DFT results

Q: What does PET-OMat-S (machine-learned potential) give for tetragonal MnPdAl₂ [P4/mmm]?
A: The bulk modulus is 143 GPa.

Task: estimate the DFT (PBEsol) result for SrAg5Al7 [Imm2].
Answer: density of states within about 0.4 eV of the Fermi level 0.254 states/eV per atom

Q: What does r2SCAN+rVV10 give for Ca2MgNi2 [P4/mbm]?
A: The density of states within about 0.4 eV of the Fermi level is 0.631 states/eV per atom.

Task: estimate the DFT (r2SCAN) result for a neutral Si-on-Mn antisite defect (next to 11 Mn and 1 Si) in tetragonal Mn₈Si [I4/mmm] (cell size N_atoms = 27) (remark: doubtful: the cells may be in different spin or electronic states, so their differences needn't come from the stated change).
Answer: largest spin moment on one atom 2.638 μB

Q: What does HISS give for the (010) surface of Mg2Cd3S2Se3 [Cm] (8.4 Å film)?
A: The calculated smallest direct gap is 3.376 eV.

Task: estimate the DFT (PBEsol) result for PbGeSi16C2 [Cm] (remark: doubtful: the cells may differ in a second way, such as a distortion that only some of them made, so their differences needn't come from the stated change).
Answer: mean distance to the nearest neighbour 2.218 Å

Q: What does optB88-vdW give for hexagonal Ti₄ZnGeC₂ [P-6m2]?
A: The density of states within about 0.4 eV of the Fermi level is 0.537 states/eV per atom.

Task: estimate the DFT (PBEsol) result for the (11-20) surface of Co2Pd2Ni [R3m] (3.9 Å film).
Answer: mean distance to the nearest neighbour 2.381 Å, distance between the film's outermost nuclei 2.733 Å and shortest distance between two atoms 2.176 Å

Q: What does hybrid DFT (HSE06) give for tetragonal Mg₈Ag₆AlGa [I4/mmm] (remark: doubtful: the cell and its end members may not have kept one structure)?
A: The energy of mixing from Mg4Ag3Ga and Mg4Ag3Al in the P4/mmm structure is 1.615 meV/atom.

Task: estimate the hybrid DFT (HSE06) result for Y substituting for Hf in HfO2 [Pca21] (25% Y).
Answer: calculated widest gap near the Fermi level 4.877 eV, calculated gap between filled and empty levels 0.000 eV, net spin moment of the cell 1 μB and largest spin moment on one atom 0.329 μB
In the lab, undoped HfO2 (monoclinic, P21/c) shows a band gap of 5.7 eV.

Task: estimate the DFT (PBEsol) result for a neutral Al-site vacancy (site 1 of 2) in orthorhombic Nb₁₂Al₃Sn [Pmmm] (cell size N_atoms = 32).
Answer: density of states within about 0.4 eV of the Fermi level 1.203 states/eV per atom

Task: estimate the DFT (r2SCAN) result for TiNiAl6 [C2].
Answer: volume 15 Å³/atom

Q: What does hybrid DFT (HSE06) give for monoclinic GaAl₃InBP₆ [Cm]?
A: The volume is 20 Å³/atom.

Task: estimate the DFT (PBEsol) result for tetragonal MnFeGa [I4mm] (remark: doubtful).
Answer: lattice constant a 2.596 Å and lattice constant c 10.04 Å

Q: What does HISS give for the (10-10) surface of CaAg2Ga [R-3m] (6.5 Å film)?
A: The density of states within about 0.2 eV of the Fermi level is 0.400 states/eV per atom.

Q: What does r2SCAN+rVV10 give for monoclinic Mg₂PdAu₈(001) surface [C2/m] (film thickness 18.6 Å)?
A: The density of states within about 0.2 eV of the Fermi level is 0.294 states/eV per atom.

Task: estimate the DFT (PBEsol) result for rhombohedral Ca₃Cu₄ [R-3].
Answer: lattice constant a 13.55 Å and lattice constant c 5.325 Å

Task: estimate the MS-PBEl result for a neutral Mo-on-Zr antisite (8-fold site) in Zr3MoRh2 [P4/mmm] (24-atom cell, from the pure elements) (remark: doubtful: it includes the strain energy of another functional's geometry).
Answer: formation energy 2.9 eV

Task: estimate the DFT (PBEsol) result for Pt3Pd2Zn4 [P-3m1].
Answer: density of states within about 0.2 eV of the Fermi level 0.276 states/eV per atom, shear modulus (Hill average) 53.36 GPa, Young's modulus (Hill average) 146.5 GPa, elastic constant C11 299.0 GPa, elastic constant C12 162.4 GPa and elastic constant C13 127.2 GPa

Q: What does DFT (PBEsol) give for cubic Ti₂MoCu(110) surface [Fm-3m] (film thickness 6.5 Å)?
A: The surface energy is 2.3 J/m2.

Task: estimate the hybrid DFT (HSE06) result for orthorhombic AuCu₅(100) surface [Cmmm] (film thickness 9.2 Å) (remark: doubtful: it includes the strain energy of another functional's geometry).
Answer: surface energy 1.3 J/m2

Task: estimate the DFT (r2SCAN) result for W substituting for Hf (13-fold site) in Hf3TaRu2 [P4/mmm] (1 in 12).
Answer: density of states within about 0.4 eV of the Fermi level 0.566 states/eV per atom

Q: What does r2SCAN+D3(BJ)-ATM give for monoclinic Nb₂MoS₅Se [Cm]?
A: The volume is 19 Å³/atom.

Q: What does M11 give for tetragonal Cs₂LiAgBr₃Cl [P4mm]?
A: The median energy of the optical transitions is 15.32 eV.

Q: What does DFT (r2SCAN) give for a neutral Se-site vacancy (site 4 of 6) in orthorhombic CdHg₂Zn₃Se₆ [Pmm2] (24-atom supercell, referenced to the pure elements)?
A: The formation energy is 3.0 eV.

Q: What does AM05 give for monoclinic Co₃CuAl₄ [P2/m]?
A: The density of states within about 0.2 eV of the Fermi level is 0.558 states/eV per atom.

Q: What does HSE12s+SOC give for the (001) surface of La2PtPd2 [Immm] (4.0 Å film)?
A: The calculated band gap is 0.0 eV.

Task: estimate the hybrid DFT (HSE06) result for CaY2Pd [P4/mmm] (remark: doubtful: it includes the strain energy of another functional's geometry).
Answer: formation energy -0.5 eV/atom

Task: estimate the DFT (r2SCAN) result for W at the Mo position in tetragonal Ti₂MoSi₂ [P4/mbm] (site fraction 1/6).
Answer: lattice constant a 6.513 Å, lattice constant c 3.474 Å, mean distance from the doped site to its 4 nearest neighbours 2.563 Å and change in volume per atom -0.088 %

Task: estimate the DFT-LDA result for Ga at the Hg position in trigonal Cd₅HgSeTe₅ [P3m1] (site fraction 1/4) (remark: doubtful: it includes the strain energy of another functional's geometry).
Answer: substitution energy 0.2 eV

Q: What does DFT (PBEsol) give for Cu at the Pt position (6-fold site) in tetragonal Pt₃Se₄ [I4₁/amd] (site fraction 1/12)?
A: The substitution energy is 0.6 eV.

Task: estimate the DFT (PBEsol) result for monoclinic Y₆C₂N(010) surface [C2/m] (film thickness 5.3 Å).
Answer: surface energy 1.5 J/m2